Calculated properties

tetragonal TmCu₂Ge₂ [I4/mmm], wavelength: 710, thickness: 10
functional: r2SCAN meta-GGA
b* (yellowness/blueness): 1
CIELAB chroma: 4
flat-surface solar absorptance: 44 %
visible light transmittance of a film 10 nm thick: 31 %
hyperbolic bandwidth: 0.00 eV
difference in reflectivity between polarization directions at a wavelength of 710 nm: 9 points

orthorhombic NaLu₂F₇(100) [Cmm2]
functional: r2SCAN meta-GGA
specific surface energy: 0.5 J/m2